First-principles data

We ran B2GP-PLYP-D3(BJ)//ωB97X-D3(BJ) on gaseous RuO2(OH)2 (name: dihydroxodioxoruthenium) (remark: not checked against measurements) and found that its vertical EA is 1.49 eV, its adiabatic electron affinity (AEA) is 2.18 eV and its anion VDE is 2.08 eV. We ran r2SCAN on Si dangling bond back-bonded to two N and one O near the Si2N2O/Si(001) interface (3.5 Å into the amorphous Si2N2O from interface 1, total charge +1, reaction: among the atoms of Si-H + H on an anion, a step that breaks O-H and forms H-H) (remark: one path at one site in one model; a more direct path may be much lower; the H2 is bound to the site; a doubtful saddle; no saddle lies above both ends; not checked against measurements) and found that its E_TS − [E(DB⁰) + E(H2, gas) + E(h⁺ at Si VBM)] is 0.38 eV. When the gas-phase reaction MnF3 → MnF2 + F is calculated with a collision-limit estimate on PBE0-D3(BJ) (remark: not checked against measurements), the log10 of the upper limit to the high-pressure-limit rate constant (s⁻¹) at 200 °C is -17.5, the log10 of the upper limit to the high-pressure-limit rate constant (s⁻¹) at 300 °C is -11.7 and the log10 of the upper limit to the high-pressure-limit rate constant (s⁻¹) at 400 °C is -7.6. We ran PBEsol on vacancy-compensated Mg-doped Pca2₁ HfO2, Mg on 9.38% of cation sites and vacancies on 4.69% of O sites (stress-free, one quasi-random Hf29Mg3O61 cell, single domain, axis 1 the long one and 3 along the polarization as counted from fluorite) (remark: not checked against measurements; uncertain, as one strain is very soft; functionals disagree widely) and found that its piezoelectric coefficient d33 is -2.2 pm/V. We ran r2SCAN on an O atom (bonded to 1 In, 1 Ga and 2 Zn at 1.87 to 2.16 Å) in a-InGaZnO4 obtained at a quenching rate of 270 K ps⁻¹ (defect-free, quenched sample 1) (remark: such values missed their lab check; a learned potential made the glass; the sign means little, as η is near 1) and found that its ¹⁷O quadrupole coupling C_Q (eQV_zz/h) is 3.32 MHz and its η (EFG) is 0.90. We ran HSE06 (partly with r²SCAN force constants) + T-matrix and Boltzmann transport on V on Si's site in β-Si3N4 in P63/m (charge -1, 2 unpaired electrons, no free-carrier scattering, 1e20 defects/cm³, averaged over directions) (remark: the same calculation in r2SCAN missed its lab check on dopants that give free carriers; the defect's scattering is probably a little low; leaves out scattering by the defect's spin or reorientation; this method makes the pure crystal's conductivity far too high; a defect's relative effect may be much too large) and found that its suppression of the phonon thermal conductivity at 300 K is 58 %. When Co on Cu's site in Cu in Fm-3m is calculated with r2SCAN (remark: the same calculation in PBEsol missed its lab check), the one third of the trace of the isotropic elastic dipole tensor, Tr(P)/3 (positive if the defect expands the lattice) is 0.5 eV. When the electron-induced heterolytic cleavage MoSF → MoS⁺ + F⁻ in the gas phase is calculated with PBE0-D3(BJ)//ωB97X-D3(BJ) (remark: not checked against measurements), the reaction threshold energy from thermochemistry at 0 K is 9.70 eV. We ran PBEsol on the band of the wag of SiH2 bonded to Ge and Si (one mode per cell) at the reacting site after the step Si2H6(g) → Si2H5* + H* (at neighbouring atoms of two dimers in one row (bare Si and bare Ge)) on clean 2×1-reconstructed Si(001) surface (2.4 nm² cell) (remark: not checked against measurements; the product may have lower forms) and found that its infrared band strength per cell for out-of-plane polarisation is 3.2 km/mol. We ran binary-encounter-Bethe (BEB) theory on Hartree-Fock orbitals with an ωB97M-V threshold on gaseous BaMe2 (name: dimethylbarium) (remark: not checked against measurements; too low, as an outer core shell is left out) and found that its maximum total electron ionization cross section σ_max is 13.2 Å² and its electron energy at which the ionization cross section peaks is 54 eV. We ran r2SCAN on Sc-doped wurtzite GaN with Sc on 8.33% of cation sites ((0001) film at -2% biaxial strain, one quasi-random Ga44Sc4N48 cell, single domain) (remark: not checked against measurements) and found that its elastic tensor component C11 is 366 GPa, its elastic tensor component C12 is 161 GPa, its elastic tensor component C13 is 114 GPa, its elastic tensor component C33 is 395 GPa and its elastic tensor component C44 is 85 GPa. We ran r²SCAN+rVV10 on the reaction EtSH → SEt* + H* (by S-H scission, with the H going to the surface's N; EtSH = ethanethiol) on clean TiN(100) (1.16 nm² cell) and found that its partial charge of the reacting Ti atom at the transition state from Bader analysis is 1.86 e, its partial charge of the reacting N atom at the transition state from Bader analysis is -1.74 e, its partial charge of the reacting S atom at the transition state from Bader analysis is -0.42 e and its partial charge of the reacting H atom at the transition state from Bader analysis is 0.27 e. When NH3-promoted aqueous Ge-Ge hydrolysis in germanium modeled as the GeH2(GeH3)-GeH3 cluster (3 further explicit waters, etchant at 1 mol/L, direct path with no adduct) is calculated with PBE0-D3(BJ)/SMD//B3LYP-D4 (remark: this method missed its lab check; ωB97M-V's barriers for Ge and SiGe are far above those from measured etch rates), the effective activation Gibbs energy at 25 °C (maximum rise above the lowest preceding minimum, reactants included) is 133.0 kJ mol⁻¹ and the log10 of the Eyring rate constant per bond (s⁻¹) at 25 °C and 1 M etchant is -10.5. When B substituting for C (B(C)) in 4H-SiC (4H polytype, quasi-cubic (k) C site, neutral, 1 unpaired electron, 1e20 defects/cm³) is calculated with r²SCAN + T-matrix and Boltzmann transport (remark: this method missed its lab check; leaves out scattering by the defect's spin or reorientation; rough, as its electronic state depends on the k-points; the force constants are rough), the lattice thermal conductivity perpendicular to the c axis at 300 K is 214 W m-1 K-1 and the c-axis lattice thermal conductivity κ_L at 300 K is 211 W m-1 K-1. We ran rev-vdW-DF2 on an ordered monolayer of the phosphonic acid C12H27O3P (R-PO(OH)2 → RPO3H* + H*, R = dodecyl, H* on a surface anion) on bare monoclinic HfO2(001) substrate (3.79 molecules per nm², 1 per cell) (remark: this kind of calculation missed its lab check; such changes were mostly too negative; includes a rearrangement of the surface) and found that its coating-induced work function change Δφ from the vacuum level shift under flat-band conditions is -1.57 eV. When an O atom (bonded to 3 In and 1 Ga; 3.91 Å from the defect) at interstitial H (charge -1; as H on metal; nearest metals In at 1.8 Å, In at 2.2 Å, In at 2.5 Å, In at 3.0 Å and In at 3.2 Å) in amorphous In-Ga oxide (In:Ga = 2:1) is calculated with r2SCAN (remark: not checked against measurements; a learned potential made the glass; usually not the lowest form at this charge; includes a lasting rearrangement of the glass; without the cell's charged background, about 0.2 eV higher per unit of positive charge; with the core hole its sign may differ), the O 1s BE shift (initial state only) vs. mean O BE of the defect-free film is 0.22 eV and the O 1s binding energy shift in the initial-state approximation, relative to the same atom without the defect is -0.12 eV. When a freestanding 3.11-nm-thick (111)-oriented thin film of Ir in Fm-3m (14 atomic layers, 300 K, current along [1-21]) is calculated with r2SCAN (remark: not checked against measurements), the width-normalized ballistic conductance at ΔE_F = -0.2 eV is 68.3 G₀/nm, the width-normalized ballistic conductance at ΔE_F = -0.1 eV is 67.8 G₀/nm, the width-normalized ballistic conductance at ΔE_F = +0.1 eV is 67.4 G₀/nm and the width-normalized ballistic conductance at ΔE_F = +0.2 eV is 65.9 G₀/nm. When a free-standing (001) film of 2 cation layers cut from polar orthorhombic (Pca21) ZrO2 (polar axis c, in-plane lattice relaxed, with areas as cut, bare, faces named by its polarization as cut) is calculated with r²SCAN+rVV10 (remark: not checked against measurements; the film left that phase as it relaxed, and what it became depends on the search), the slab energy in excess of the bulk crystal divided by the total area of both surfaces is 0.983 J/m2, the energy with respect to the bulk monoclinic (P21/c) phase is 853.5 meV per cation and the E_vac at the face with positive polarisation charge referenced to E_vac at the face with negative polarisation charge is 0.00 eV. When a C atom (in C4H9Cl2HfO; bonded to 3 H and C; one of 3 alike) of the adsorbed product of the step O-HfCl3* + tBuOH → O-HfCl2(OtBu)* + HCl (earlier: HfCl4 binds at O-H and loses Cl as HCl) on (101) surface of α-cristobalite SiO2 with a single-silanol density of 4.9 nm⁻² (coverage 0.61 per nm²) is calculated with HSE06 ΔSCF on r²SCAN+rVV10 geometries (remark: not checked against measurements; the product may have lower forms), the core-level C 1s binding-energy shift (relative to C bonded to 3 H and C in gaseous tBuOH) is -0.29 eV. We ran CCSD(T)//ωB97X-D3(BJ) on the gas-phase dissociative electron attachment e⁻ + CH2(SiMe3)2 → (CH3)3SiCH2Si(CH2)(CH3)2 + H⁻ (parent molecule: bis(trimethylsilyl)methane) (remark: not checked against measurements) and found that its reaction threshold energy from thermochemistry at 0 K is 3.57 eV. When a random O atom in amorphous multicomponent oxide with In, Ga and Zn cations in a mole ratio of 1:2:1 (defect-free) is calculated with r²SCAN with half a core hole (remark: such values missed their lab check; a learned potential made the glass), the onset energy E_onset of the O K absorption edge at 0.25 Mb (average of 32 site values, 1 eV broadening, calibrated against the measured ZnO peak) is 532.26 eV, the onset energy E_onset of the O K absorption edge at 0.25 Mb (smallest of 32 site values, 1 eV broadening, calibrated against the measured ZnO peak) is 530.89 eV, the oxygen K-edge X-ray absorption threshold, highest of 32 sites, taken where the cross section reaches 0.25 Mb with 1 eV broadening and calibration against the measured peak of ZnO is 533.45 eV, the 1σ width of the distribution of O K-edge absorption onset energies over 32 sites is 0.61 eV, the O K-edge absorption onset averaged over the 3 sites bonded to 2 Ga and 1 Zn (0.25 Mb threshold, 1 eV broadening, calibrated to the measured ZnO peak) is 532.76 eV and the O K-edge absorption onset averaged over the 4 sites bonded to 2 In and 1 Ga (0.25 Mb threshold, 1 eV broadening, calibrated to the measured ZnO peak) is 531.61 eV. When the reaction Hf(OtBu)4 → Hf(OtBu)3* + OtBu* (Hf(OtBu)4 = tetrakis(tert-butoxo)hafnium) at a full inhibitor layer of pyridine (bound by pyridine → C5H4N* + ½ H2; 4.7 per nm²), less one molecule per cell, on W(110) (clean surface) (1.48 nm² cell, gas at 10 Pa) is calculated with transition-state theory on r²SCAN+rVV10 (remark: not checked against measurements; from a constrained structure, not a true saddle; the inhibitors move aside, over an unknown barrier; with estimated vibrations), the log10 of the pre-exponential factor for the reaction from the adsorbed state in s⁻¹ at 250 °C is 9.8 and the log10 k_fwd (k_fwd in s⁻¹, adsorbed reactant) at 250 °C is -21.4. When a Hf atom (bonded to 4 Br, and to 4 Ru of the surface) of intact adsorbed HfBr4 on bare Ru(0001) (coverage 0.99 per nm²) is calculated with r²SCAN on r²SCAN+rVV10 geometries, the ground-state Bader charge of Hf is 1.74 e, the Q_Bader of Hf (final state, incl. core-hole charge) is 1.39 e and the Bader electrons gained by the adsorbate upon core-hole creation (overestimates the charge transfer) is 1.19. When the metathesis reaction ScBr3 + BH3 → ScHBr2 + BH2Br in the gas phase is calculated with collision-limit rate theory on ωB97M-V//ωB97X-D3(BJ) (remark: not checked against measurements; no saddle was found, and the real rate may be far lower; the pair may be trapped as a complex), the upper bound on log10(reaction probability per collision) at 100 °C (high-pressure limit) is -16.4, the upper bound on log10(reaction probability per collision) at 200 °C (high-pressure limit) is -12.6, the upper bound on log10(reaction probability per collision) at 300 °C (high-pressure limit) is -10.1 and the upper bound on log10(reaction probability per collision) at 400 °C (high-pressure limit) is -8.4. We ran PBEsol ΔSCF on HSE06 geometries on an O atom (bonded to 2 Al at 1.69 to 1.74 Å with an angle of 130°; 3.0 Å from the defect's centre; 1.2 Å into the amorphous Al2O3 from the interface at the N face (000-1) of Al0.25Ga0.75N) at an O vacancy (charge +2; 3.9 Å into the amorphous Al2O3 from the interface at the N face (000-1) of Al0.25Ga0.75N) in a stack of Al2O3 on Al0.25Ga0.75N(0001) (remark: atoms' shifts narrowly missed their lab check; one small model of the interface; the glass has partly ordered; includes a wider rearrangement of the stack; atoms move off their sites) and found that its E_B(O 1s, with defect) − E_B(O 1s, same atom without defect) is -1.24 eV, its initial-state component of the O 1s CLS vs. the same atom in the defect-free cell is -1.05 eV and its final-state contribution to the O 1s core-level shift relative to the same atom without the defect is -0.19 eV. When a free-standing (110) slab of tetragonal (P42/nmc) Hf0.5Zr0.5O2 with 8 cation layers (indexed on a 3.6 × 3.6 × 5.2 Å cell, Hf and Zr in alternate planes, bare) is calculated with HSE06 on r²SCAN+rVV10 geometries (remark: not checked against measurements; it may have no barrier to the lower form; only metastable; the k-mesh can miss a band edge), the ionisation potential averaged over the two faces is 8.12 eV, the electron affinity averaged over both surfaces is 3.04 eV and the calculated band gap (counting any surface states) is 5.09 eV. We ran r2SCAN on N on O's site next to interstitial H in wurtzite ZnO in P63mc (charge 0) and found that its ⟨q_Bader⟩ over 3 Zn atoms at 2.0 Å from the defect centre is 1.23 e, its Bader charge of one Zn atom 2.5 Å from the defect center is 1.29 e, its ⟨q_Bader⟩ over 2 O atoms at 2.7 Å from the defect centre is -1.28 e, its ⟨q_Bader⟩ over 2 O atoms at 2.9 Å from the defect centre is -1.27 e, its ⟨q_Bader⟩ over 3 Zn atoms at 3.2 Å from the defect centre is 1.27 e and its ⟨q_Bader⟩ over 2 O atoms at 3.3 Å from the defect centre is -1.27 e. When gaseous PCl2 (name: phosphorus dichloride) is calculated with ωB97X-D3(BJ), the center-to-ligand P-Cl separation is 2.029 Å and the Cl-P-Cl bond angle is 102 deg. When interstitial Na in FeSi-type RuSi in P213 is calculated with r2SCAN (remark: this charge state isn't settled), the nearest-neighbour distance d_NN of Na (neighbour: Si), charge +1 is 2.27 Å. We ran r²SCAN+rVV10//rev-vdW-DF2 on the reaction Mo(CH3NCH2)(N(CH3)2)* → Mo(N(CH3)2)* + CH3NCH2* on Mo(111) (remark: this method puts whole depositions too far uphill) and found that its reaction energy E_rxn, non-interacting separate adsorbates is -0.04 eV. We ran B2GP-PLYP-D3(BJ)//ωB97X-D3(BJ) on gaseous InMe3(NMe3) (name: trimethyl(trimethylamine)indium) (remark: not checked against measurements; the ion is at best metastable) and found that its vertical photodetachment energy of the anion (loosely associated fragments) is 1.04 eV. We ran r²SCAN ΔSCF on r²SCAN+rVV10 geometries on a Si atom (in C2H6FSi; bonded to F and 2 C, and to O of the surface) of reacted SiMe3F (split into C2H6FSi (on Al and O) and CH3 (on Al)) on clean α-Al2O3(0001) surface (coverage 0.73 per nm²) (remark: its lab check passed, but had no case like this; other products may be lower) and found that its Si 2p3/2 BE (vs. E_vac of the adsorbate-free surface, one-point calibration to experiment) is 107.67 eV.